1. ordered In<sub>0.2</sub>Ga<sub>0.2</sub>Al<sub>0.6</sub>P (space group No. 160), (0001) biaxial strain, ε = +1.2%: r2SCAN conduction-band effective mass 0.36 m₀
2. 15R-ZnS (space group R3m), +0.75% shear strain between [1-100] and [11-20]: PBEsol conduction-band effective mass 0.17 m₀ [observed: unstrained ZnS (phase not stated): electron mass 0.28 m_e (at Γ)]